Simulation summary

At the hybrid DFT (HSE06) level, Nb$_{5}$Pt$_{4}$Cu(110) surface (space group P4/mmm) (3.9 Å thin film) shows a calculated VBM–CBM gap of 0.00 eV. According to MACE-MPA-0 (machine-learned potential), GaAlPSb (space group Cm) has an enthalpy of formation of -0.29 eV per atom.